reaction RhCl3* → RhCl2* + Cl* on Si-terminated MnP-type RhSi(011) (axes b < a < c) precovered with 7.6 Cl per nm², slab area 1.58 × 10⁻¹⁴ cm² per cell
functional: rev-vdW-DF2
remark: this method missed its lab check on clean surfaces' barriers; the layer rearranges into a higher form than its reference, and a lower one may exist
energy of the transition state less that on the clean surface, both relative to the gas: 1.90 eV

amorphous GeS2, reaction Ge-S + HBr → Ge-Br + H-S of one molecule with one Ge-S bond, mean over 3 typical bonds
functional: r2SCAN on r2SCAN+rVV10 geometries
remark: barely checked against measurements; a learned potential made the glass; probably about 0.2 eV too low, to judge by coupled cluster on molecules
transition-state energy (relative to the free gas and the empty glass): 1.15 eV
activation barrier (from the molecule's lowest state beside the bond): 0.93 eV

reactant complex of the gas-phase abstraction TiCpCl3 + SiCl3 → TiCpCl2 + SiCl4, S = 1/2
functional: ωB97X-D3(BJ)
Ti-Cl distance (bond that the reaction breaks): 2.22 Å
Ti-Cl Mayer bond order (bond that the reaction breaks): 1.08
Si-Cl distance (bond that the reaction forms): 3.27 Å
Si-Cl Mayer bond order (bond that the reaction forms): 0.06

cubic GaAs, pair made of a Si dopant on an As site and an As vacancy defect (Si_As–Vac_As), spin state with total moment 0 μB for defect charge 0 and 1 μB for defect charge -1
functional: DD-r2SCAN + one-dimensional multiphonon theory with HSE06 coupling
remark: one charge is never the lowest (negative U); such values missed their lab check badly, and real capture can be far faster
direct multiphonon capture cross-section at 300 K (electron capture at charge 0): 8.6e-16 cm²

Ru(0001), with a quarter layer of O in hcp hollows (2×2), band of the C-H stretch of CH3 bonded to N (the highest in wavenumber of 4 such; one mode per cell) at the reacting site after the step Hf(NMe2)4 → Hf(NMe2)3* + NMe2*, computational cell 1.0 nm² in area
functional: r2SCAN+rVV10
remark: the product may have lower forms
mean length of the stretching bonds: 1.092 Å
Cartesian force constant between the bond's two atoms (along the bond): 29.9 eV/Å²

amorphous SiO2 with 4.1 F/nm², ligand transfer F* + SiCl(CH3)3 → Cl* + SiF(CH3)3, which hands Cl to a top Si atom (originally bonded to 3 O and 1 F), periodic surface cell, 1.45 nm² in area
functional: transition-state theory on r2SCAN+rVV10
remark: this method missed its lab check on barriers; one patch of a glass that a learned potential made; the surface is metastable, as it has a lower form
log10 of the rate of crossing the barrier in s⁻¹ (from the gas at 1 Torr, per free site, 150 °C): -16.7
log10 of the rate of crossing the barrier in s⁻¹ (from the gas at 1 Torr, per free site, 250 °C): -13.5
log10 of the rate of crossing the barrier in s⁻¹ (from the gas at 1 Torr, per free site, 350 °C): -11.3
log10 of the rate constant of crossing the barrier in s⁻¹ (from the adsorbed state, 150 °C): -9.5
log10 of the rate constant of crossing the barrier in s⁻¹ (from the adsorbed state, 250 °C): -5.5
log10 of the rate constant of crossing the barrier in s⁻¹ (from the adsorbed state, 350 °C): -2.8

HfCp(NMe2)3 adsorbed on bare Rh(111), coverage 1.01 per nm², intact
functional: r2SCAN+rVV10
remark: partly dissociated, with a bond stretched by over 18%
deformation energy of the adsorbate: 4.88 eV
interaction energy of the deformed adsorbate and surface: -9.55 eV

cubic RhAl [Pm-3m, cubic], Re dopant on a Rh site (Re_Rh)
functional: r²SCAN
Bader charge of Re: -3.07 e
magnetic moment of Re: 0 μB
relaxation volume: 1.4 Å³
shortest Re-Al distance: 2.56 Å
shortest Re-Rh distance: 3.02 Å